DFT results

PBEsol run on interstitial O at the Σ11 (113)[1-10] symmetric tilt grain boundary in L12 Al3Sc, solute concentration at the boundary of 1 atom/1.11 nm² (remark: not checked against measurements) finished: segregation energy from an interstitial site in bulk Al3Sc (negative if bound) (most stable site) = -1.04 eV
PBEsol run on interstitial C at the coincidence interface of Al3Sc(111) with Ru(0001), one solute atom per 0.87 nm², matched at 3:13 surface cells, rotated by 16.1°, Ru strained by 2.7% and 2.7% (remark: not checked against measurements; an idealized interface, with no sites tried inside the Ru) finished: segregation energy from an interstitial site in bulk Al3Sc (negative if bound) (most stable site) = -0.47 eV
r2SCAN run on Al3Sc(111) / TaN(0001) (WC type, N-terminated) coincidence interface containing interstitial B, one solute atom per 0.87 nm², with TaN strained -1.6% and -1.6% to fit a 1:4 surface-cell match at 0° rotation (remark: not checked against measurements; an idealized interface, with no sites tried inside the TaN) finished: segregation energy from an interstitial site in bulk Al3Sc (negative if bound) (most stable site) = 0.14 eV